{"formula": "Ta4N5", "sg": "I4/m", "case": "point defect Au(Ta), chemical-potential range limited by precipitation of the pure elements or by vacancies forming spontaneously, without other compounds as competing phases", "xc": "RPBE on r²SCAN geometries", "remark": "not checked against measurements", "solution energy of Au under Ta-rich conditions, relative to bulk Au [eV]": 5.93, "solution energy of Au under N-rich conditions, relative to bulk Au [eV]": 4.17}
{"formula": "Ga2O3 (amorphous)", "case": "O atom (neighbours Ga at 1.89 Å (which has 4 O), Ga at 1.93 Å (4 O), Ga at 1.98 Å (4 O); 2.02 Å from the defect) at an O vacancy (charge +2; the missing O was bonded to 3 Ga; nearest metals Ga at 2.3 Å, Ga at 2.3 Å, Ga at 2.5 Å, Ga at 3.1 Å and Ga at 3.1 Å)", "xc": "LAK with a full core hole on r²SCAN geometries", "remark": "such values missed their lab check; a learned potential made the glass", "O K-edge absorption onset shift relative to the same atom without the defect [eV]": 0.43, "E_centroid(with defect) − E_centroid(without defect) for the same atom's O K-edge absorption [eV]": -0.48}
{"formula": "H2O2-induced Mo–N bond breaking without O–O dissociation at an oxidized molybdenum nitride surface in water (cluster model: MoO2(OH)-NHMoO2OH)", "case": "3 added explicit waters, c(etchant) = 1 mol/L, via initial addition of the new group to the metal", "xc": "ωB97M-V/SMD//B3LYP-D4", "remark": "this method missed its lab check; includes the metal's uptake of water; the metal may hold too few waters; forms with a further bridge, which can be much lower, were left out", "relative Gibbs energy of the pre-reactive complex (25 °C, separated reactants as zero) [kJ mol⁻¹]": -4.5, "G_rel of the 1st TS (forming Mo–O bond, 25 °C, zero at separated reactants) [kJ mol⁻¹]": -4.2, "G_rel of the 1st intermediate (intact bond, new metal-bound group other than H2O, T = 25 °C, referenced to separated reactants) [kJ mol⁻¹]": -12.7, "G_rel of the 2nd TS (H transfer, 25 °C, reference: reactants at infinite separation) [kJ mol⁻¹]": 5.0, "second-intermediate free energy referenced to the free reactants (bond not yet broken, entering group other than water bonded to the metal, 25 °C) [kJ mol⁻¹]": -11.3, "G(TS3, Mo-N breaking) − ΣG(isolated reactants) at 25 °C [kJ mol⁻¹]": 8.1}
{"formula": "SiO2(101) (α-cristobalite, 4.9 single silanols/nm²)", "case": "band of the antisymmetric N-C stretch of CH3 bonded to N (3 modes per cell) at the reacting site after the step Mg-O-H* + Hf(NMe2)4 → Mg-O-Hf(NMe2)3* + HNMe2 (earlier: MgCp2 binds at O-H and loses Cp as CpH, then H2O replaces the grafted group's Cp with OH, releasing CpH), supercell cross-section 1.6 nm²", "xc": "rev-vdW-DF2", "remark": "the product may have lower forms", "avg. bond length (stretching bonds) [angstrom]": 1.460}
{"formula": "cubic diamond (carbon)", "case": "point defect Rh(C), spin magnetic moments of 0 and 1 μB in charge states +1 and 0, respectively", "xc": "HISS", "ΔQ (+1/0) [amu^½ Å]": 1.48, "largest atomic displacement between the +1 and 0 charge states [angstrom]": 0.14}
{"formula": "t-phase Hf0.5Zr0.5O2 (space group P42/nmc) with 6.25 cation% Sn", "case": "ε_xx = ε_yy = -2% referred to the polar phase's (001) plane, this phase's own lowest-energy orientation, one SQS realization, Hf15Zr15Sn2O64", "xc": "HSE06 on r²SCAN+rVV10 geometries", "remark": "the same calculation in r2SCAN+rVV10 missed its lab check", "energy relative to the polar o-phase (Pca2_1) film [meV per formula unit]": 36.2}
{"formula": "OH/H-terminated AlN(10-10) (one OH on each surface Al, one H on each surface N)", "case": "band of the symmetric N-C stretch of CH3 bonded to N (mixed with the rock of CH3 bonded to N; 3 modes per cell) at the reacting site after the step O-H* + Hf(NMe2)4 → O-Hf(NMe2)3* + HNMe2, supercell cross-section 0.9 nm²", "xc": "DFT-PBEsol", "remark": "not checked against measurements; the product may have lower forms", "integrated IR absorption intensity per cell, polarised along the surface normal [km/mol]": 25}
{"formula": "Y at the Σ9 (221)[1-10] symmetric tilt grain boundary in fcc Cu", "case": "substituting for Cu 2.5 Å from the boundary plane, one solute atom per 0.77 nm²", "xc": "DFT-r2SCAN", "remark": "this method missed its lab check", "ΔE_seg (bulk Cu substitutional reference, negative = exothermic segregation) [eV]": -0.68}
{"formula": "aqueous cleavage of the In-O bond of In(OH)2(H2O)-OZn(OH)(H2O)2 (a cluster model of an oxide of In, Ga, Zn or Sn, such as IGZO or ITO) by HF with H3O⁺", "case": "with 3 extra waters treated explicitly, 1 mol L⁻¹ preassembled etchant, metal first coordinates the incoming group", "xc": "r²SCAN-D4/SMD//B3LYP-D4", "remark": "this method missed its lab check; includes the metal's uptake of water; the metal may hold too few waters; forms with a further bridge, which can be much lower, were left out", "G_rel of the 1st TS (forming In–F bond, 25 °C, zero at separated reactants) [kJ mol⁻¹]": -85.4, "relative Gibbs energy ΔG of the intermediate (bond uncleaved, incoming non-water group bound to the metal, 25 °C, separated reactants as zero) [kJ mol⁻¹]": -120.4, "ΔG(separated reactants → TS2) for In–O bond cleavage with transfer of hydrogen at 25 °C [kJ mol⁻¹]": -81.8, "product-complex free energy at 25 °C, referenced to the free reactants [kJ mol⁻¹]": -99.5}
{"formula": "Si dangling bond (Si₂Ge back-bonds) near the interface of SiO2 with Si0.5Ge0.5(001) strained to the Si lattice", "case": "0.8 Å into the Si0.5Ge0.5 from interface 2, total charge +1, reaction: Si-H + H on an anion → bare Si + H2", "xc": "DFT-HSE06", "remark": "one path at one site in one model; the H2 is bound to the site; the reactants have a lower arrangement; this method missed its lab check", "E(initial) − E(neutral DB) − E(H2, gas) − E(hole at Si0.5Ge0.5 VBM) [eV]": 0.58}
{"formula": "amorphous indium-gallium oxide (2:1 In:Ga)", "case": "O atom (bonded to 1 In and 2 Ga at 1.89 to 2.14 Å), quenched structure 5, no defects", "xc": "r²SCAN with semicore states", "remark": "such values missed their lab check; a learned potential made the glass", "C_Q(¹⁷O) [MHz]": 4.75}
{"formula": "metallic rhodium", "sg": "Fm-3m", "case": "Ge randomly substituted for Rh, mean over directions with stationary atoms, 12.0 defects for every 100 sites of the host lattice", "xc": "PBEsol + Kubo-Greenwood", "ρ_res [μΩ-cm]": 43.7, "residual electrical resistivity normalized by defect concentration [μΩ cm per % of sites]": 3.6}
{"formula": "tungsten carbide", "sg": "P-6m2", "case": "WC structure, (0001) biaxial tension, equal in-plane strains, zero out-of-plane normal stress", "xc": "DFT-r2SCAN", "bond distance r_W–C (bond with the largest elongation, ε_biaxial = 0%) [angstrom]": 2.199, "bond distance r_W–C (bond with the largest elongation, ε_biaxial = 0.8%) [angstrom]": 2.207, "bond distance r_W–C (bond with the largest elongation, ε_biaxial = 2%) [angstrom]": 2.219, "bond distance r_W–C (bond with the largest elongation, ε_biaxial = 4%) [angstrom]": 2.240, "bond distance r_W–C (bond with the largest elongation, ε_biaxial = 6%) [angstrom]": 2.261, "bond distance r_W–C (bond with the largest elongation, ε_biaxial = 8%) [angstrom]": 2.283}
{"formula": "SiHI2(ads) → SiI2(ads) + H(ads) on Mo3Si(110) (Si termination, F precoverage 14.8 nm⁻²)", "case": "cell cross-section 1.35 nm^2", "xc": "r²SCAN+rVV10//rev-vdW-DF2", "remark": "the same calculation in rev-vdW-DF2 missed its lab check on clean surfaces' barriers; the surface itself rearranges; the layer rearranges into a lower form than its reference; the layer has a lower arrangement that the search missed; the layer rearranges into a higher form than its reference, and a lower one may exist; may include a further rebuilding of the surface", "reverse activation barrier from the separately adsorbed products [eV]": 0.69}
{"formula": "interstitial H atom in the vicinity of the a-ZrO2/a-Al2O3 interface", "case": "distance to interface 2 = 0.3 Å, in a-Al2O3, CN(O) = 1 at q = +1, CN(Zr) = 2 at q = -1, E_F - E_VBM(a-ZrO2) = 0, μ referenced to H2 molecules", "xc": "HISS", "remark": "one site in one model; not checked against measurements", "defect formation energy E_f for q = +1 [eV]": -3.55, "defect formation energy E_f for q = -1 [eV]": 4.71}
{"formula": "aqueous cleavage of the Si-H bond of Si(CH3)3-H (a cluster model of hydrogen-rich SiC or SiCO) by water", "case": "neat H₂O, direct path not via an adduct, 3 added explicit H₂O", "xc": "ωB97M-V/C-PCM//B3LYP-D4", "remark": "this method missed its lab check; the change with temperature is unreliable", "log10 of the per-bond transition state theory rate in s⁻¹ at 80 °C in pure H2O": -15.0, "log10 of the per-bond transition state theory rate in s⁻¹ at 160 °C in pure H2O": -10.9}
{"formula": "amorphous Ga-Zn oxide (Ga:Zn = 2:1)", "case": "O atom (bonded to 3 Ga; 2.96 Å from the defect) at interstitial H (charge -1; as a hydroxyl; nearest metals Ga at 2.3 Å, Zn at 2.5 Å, Ga at 2.7 Å, Zn at 2.8 Å and Ga at 2.9 Å)", "xc": "LAK on r²SCAN geometries", "remark": "such values missed their lab check; a learned potential made the glass; metals trap two of the electrons", "C_Q(¹⁷O) [MHz]": 5.19}
{"formula": "initially unpassivated GaN(10-10) with hydrogen adsorbed to an areal density of 4.1 atoms/nm²", "case": "reaction 1/2 H2(g) → H(surface), 0.99 nm^2 surface supercell", "xc": "RPA@PBEsol//r²SCAN+rVV10", "remark": "not checked against measurements", "average ΔE of reaction over the coverage range from zero to the present coverage [eV]": -0.93}
{"formula": "nitrided SiO2/4H-SiC (polar faces)", "case": "O atom (bonded to 3 Si at 1.75 to 1.76 Å; 4.2 Å from the defect's centre; 3.1 Å into the amorphous SiO2 from the interface at the Si face (0001) of 4H-SiC) at an O vacancy (charge +1; spin moment 1 μB; 5.4 Å into the amorphous SiO2 from the interface at the C face (000-1) of 4H-SiC) in a stack", "xc": "r²SCAN ΔSCF on HSE06 geometries", "remark": "atoms' shifts narrowly missed their lab check; one small model of the interface; the mean of any spin-split line; the carrier is trapped on other atoms nearby; not converged with the cell's size", "O 1s binding energy shift with respect to the same atom without the defect [eV]": 2.65}
{"formula": "bimolecular oxidative-addition reaction between Pt(CH3)2(g) and SiHCl3(g) producing PtH(SiCl3)(CH3)2(g)", "xc": "PW6B95-D3(BJ)//ωB97X-D3(BJ)", "remark": "the same calculation in ωB97M-V missed its lab check on activation energies", "298 K enthalpy of the transition structure for elementary step 2 of 2 on the singlet PES relative to infinitely separated reactants [kJ mol⁻¹]": -96.4}
{"formula": "amorphous gallium-zinc oxide (5:1 Ga:Zn)", "case": "O atom (bonded to 3 Ga; 2.52 Å from the defect) at interstitial H (charge -1; as a hydroxyl; nearest metals Zn at 2.3 Å, Ga at 2.3 Å, Ga at 2.4 Å, Ga at 2.7 Å and Ga at 3.0 Å)", "xc": "HSE06 on r²SCAN geometries", "remark": "such values missed their lab check; a learned potential made the glass; metals trap two of the electrons; includes a lasting rearrangement of the glass", "C_Q(¹⁷O) [MHz]": 5.78}
{"formula": "OH-terminated m-HfO2(-111) (terminal OH: 2.3 nm⁻², bridging OH: 2.3 nm⁻²)", "case": "surface O atom (bonded to 2 Hf, and to Ir of the adsorbate; 0.7 Å below the adsorbate-free surface's top heavy atom) beside the adsorbed product of the step O-H* + Ir(acac)3 → O-Ir(acac)2* + Hacac, coverage = 0.76/nm2", "xc": "r²SCAN on r²SCAN+rVV10 geometries", "remark": "the product may have lower forms", "ground-state partial charge on O from Bader analysis [e]": -1.17, "atoms-in-molecules (AIM) charge on O with the core vacancy present and its charge counted [e]": -0.73}
{"formula": "sodium and scandium co-doped zinc blende ZnO, 8.33 at.% Na and 8.33 at.% Sc on the cation sublattice", "case": "cell and ions relaxed to zero stress, single Zn40Na4Sc4O48 SQS cell", "xc": "DFT-r2SCAN", "remark": "not checked against measurements", "a [angstrom]": 4.607}
{"formula": "cubic indium sesquioxide", "case": "V(In)-Ga(In) pair, first In site 6-coordinate by O, mean 2.18 Å, second In site 6-coordinate by O, mean 2.19 Å, spin-only moments 1 μB (charge -2) and 0 μB (charge -3), charge -2 in a higher-lying local minimum", "xc": "HISS", "remark": "one charge is never the lowest (negative U); this method missed its lab check", "triple acceptor level (3-/2-) above E_v [eV]": 2.25, "triple acceptor level (3-/2-) below E_c [eV]": 1.30}
{"formula": "gaseous Ge(CH2CH3)4", "xc": "ωB97X-D3(BJ)", "molecular dipole moment [D]": 0.00}
{"formula": "boron substituting for germanium with added hydrogen close to the interface between GeO2 and Ge(001)", "case": "3.6 Å from interface 1 on the Ge side", "xc": "DFT-HSE06", "remark": "one site in one model; not checked against measurements", "reaction energy ΔE for passivation with a reservoir of H2 molecules (Fermi level in the middle of the germanium band gap, negative when exothermic) [eV]": 0.58}
{"formula": "one extra Ir atom in phosphosilicate glass whose P:Si atomic ratio is 1:8", "case": "most stable site in each amorphous cell, cell-averaged", "xc": "PBEsol on r²SCAN geometries", "remark": "not checked against measurements; the glass is a bond-switching model; inside a band", "triple donor level (2+/3+) above E_v [eV]": -0.64}
{"formula": "m-zirconium oxide", "case": "N(O)-La(Zr) pair, charge +3, spin 1/2, on the O site with 3 Zr at a mean 2.09 Å, about C1 symmetry, nucleus: O with 4 Zr at 2.11 to 2.29 Å, 2.56 Å from the atom with the most spin", "xc": "r²SCAN on HSE06 geometries", "remark": "in a test radical the isotropic part was over 25% off the all-electron value", "Fermi contact hyperfine coupling a_iso of ¹⁷O [MHz]": -10.3, "¹⁷O anisotropic HFCC A_aniso (A∥ = A_iso + 2A_aniso) [MHz]": -3.24}
{"formula": "alpha-Al2O3", "sg": "R-3c", "case": "N on O's site next to Zn on Al's site, charge -1, spin 1/2, about C1 symmetry, nucleus: O with 3 Al at 1.81 to 1.91 Å and 1 Zn at 2.19 Å, 2.67 Å from the atom with the most spin", "xc": "DFT-HSE06", "smallest-magnitude principal value of the ¹⁷O hyperfine tensor [MHz]": -6.30, "principal component of A(¹⁷O) with the second-largest magnitude [MHz]": -6.46, "largest-magnitude principal value of the ¹⁷O hyperfine tensor [MHz]": -18.4, "core spin-polarisation contribution to A_iso(¹⁷O) [MHz]": 2.90}
{"formula": "hafnium disulphide", "sg": "P-3m1", "case": "1T stacking", "xc": "r²SCAN+rVV10", "net Bader charge of S on the site with 3 Hf nearest neighbors [e]": -1.09, "net Bader charge of Hf on the site with 6 S nearest neighbors [e]": 2.18}
{"formula": "bare Ta(110)", "case": "surface Ta atom (bonded to H and 10 Ta; level with the adsorbate-free surface's top heavy atom; one of 2 alike) beside reacted AlMe2(OiPr) (split into C5H12AlO (on Ta) and H (on Ta)), coverage 0.81 per nm²", "xc": "PBEsol ΔSCF on r²SCAN+rVV10 geometries", "remark": "its lab check passed, but had no case like this; other products may be lower", "Ta 4f7/2 core-level binding energy relative to E_F (calibrated against one experimental peak) [eV]": 21.87, "binding energy offset of the tantalum 4f7/2 photoemission peak from the substrate's own peak [eV]": 0.30}
{"formula": "an α-In2Se3-type monolayer of Al2SeTe2 (Te-Al-Se-Al-Te from the bottom)", "case": "uniform polarization reversal at fixed lattice, starting with the fourfold metal below and sixfold above, s is the path length over all atoms", "xc": "r²SCAN+rVV10", "remark": "not checked against measurements", "energy with respect to the initial configuration at s = 2.04 Å [meV per 5-atom cell]": 114.4, "energy with respect to the initial configuration at s = 2.29 Å [meV per 5-atom cell]": 114.9}